First-principles data

At the DFT-r2SCAN level, Sb-doped wurtzite AlN with Sb on 8.33% of cation sites (unstressed, disorder represented by a single Al44Sb4N48 quasirandom cell) shows an open-circuit LA velocity along c, vL^D of 9.74 km/s.